According to r²SCAN, a regular Si-Si bond + N near the SiO$_2$/Si(001) interface (model 2) (1.9 Å into the Si from interface 1) (remark: one site in one model; its rebonding leaves an atom further out short of a bond; the same calculation in HSE06 missed its lab check) has an ε(0/-1) − E$_{VBM}$, Si of 0.75 eV.

According to HSE06, interstitial Si near the interface of HfO2/SiO2 on Si(001) (2.5 Å into the amorphous HfO2 from interface 2, the first interface of SiO2 with HfO2, bonded to 1 Hf + 3 O at charge +2, bonded to 1 Hf + 3 O at charge 0) (remark: one site in one model; a metastable level; not converged with the cell's size; this method missed its lab check) has an ε(+1/0) − E$_{VBM}$, Si of 1.01 eV, an energy from the +1/0 defect level up to the conduction band minimum of silicon of 0.11 eV, a (+1/0) charge transition level above the a-SiO$_2$ VBM of 4.52 eV, a (+1/0) charge transition level below the CBM of amorphous SiO$_2$ of 2.96 eV, a (+1/0) charge transition level above the a-HfO$_2$ VBM of 4.20 eV and a (+1/0) charge transition level below the CBM of amorphous HfO$_2$ of 1.35 eV.

According to HSE06, interstitial H near the interface of Si3N4 on Si(001) (0.4 Å into the amorphous Si3N4 from interface 1, bonded to 1 N at charge +1, bonded to 1 Si at charge -1) (remark: one site in one model; its depth differs with its charge; this method missed its lab check) has an ε(+1/-1) − E$_{VBM}$, Si of 1.03 eV, an energy from the +1/-1 defect level up to the conduction band minimum of silicon of 0.09 eV, a (+1/-1) charge transition level above the a-Si$_3$N$_4$ VBM of 2.53 eV and a (+1/-1) charge transition level below the CBM of amorphous Si$_3$N$_4$ of 1.91 eV.

According to HISS, oxygen vacancy (V_O) in the vicinity of the Si$_4$O$_5$N$_2$/Si(001) interface (4.8 Å into the amorphous Si4O5N2 from interface 2, at a site bonded to 2 Si) (remark: one site in one model; one charge is only metastable; the carrier is trapped on other atoms nearby; its rebonding leaves an atom further out short of a bond; the same calculation in HSE06 missed its lab check) has an ε(+1/0) − E$_{VBM}$, Si of -0.42 eV.

At the HSE06 level, a V_O–NH complex near the HfO$_2$/Si(001) interface (0.3 Å into the amorphous HfO2 from interface 1, the upper (001) face of Si against HfO2) (remark: one site in one model; a metastable level; the passivant doesn't stay bonded at the defect; its rebonding leaves an atom further out short of a bond; this method missed its lab check) shows an ε(-1/-2) − E$_{VBM}$, Si of 0.42 eV.

At the r²SCAN level, a Si monovacancy near the interface between Al$_2$O$_3$ and Si(001) (4.6 Å into the Si from interface 2, the lower (001) face of Si against Al2O3, at a site bonded to 4 Si) (remark: one site in one model; a metastable level in HSE06; a nearby site is lower; a lower state of another sort isn't counted; not converged with the cell's size; the same calculation in HSE06 missed its lab check) shows an ε(0/-2) − E$_{VBM}$, Si of 0.55 eV.

At the HSE06 level, an O vacancy near the interface of Al$_2$O$_3$/SiO$_2$ on the Si(001) substrate (1.4 Å into the amorphous SiO2 from interface 4, the lower (001) face of Si against SiO2, at a site bonded to 2 Si) (remark: one site in one model; a metastable level; includes a wider rearrangement of the stack; this method missed its lab check) shows an ε(+2/+1) − E$_{VBM}$, Si of 0.24 eV, an energy from the +2/+1 defect level up to the conduction band minimum of silicon of 0.89 eV, a (+2/+1) charge transition level above the a-Al$_2$O$_3$ VBM of 3.40 eV, a (+2/+1) charge transition level below the CBM of amorphous Al$_2$O$_3$ of 2.03 eV, a (+2/+1) charge transition level above the a-SiO$_2$ VBM of 3.89 eV and a (+2/+1) charge transition level below the CBM of amorphous SiO$_2$ of 3.58 eV.

At the r²SCAN level, a Si monovacancy near the interface between Si$_2$N$_2$O and Si(001) (2.3 Å into the Si from interface 1, at a site bonded to 4 Si) (remark: one site in one model; one charge is only metastable; a nearby site is lower; a lower state of another sort isn't counted; includes a wider rearrangement of the stack; not converged with the cell's size; the same calculation in HSE06 missed its lab check) shows an ε(+2/+1) − E$_{VBM}$, Si of -0.15 eV and an ε(0/-2) − E$_{VBM}$, Si of 1.09 eV.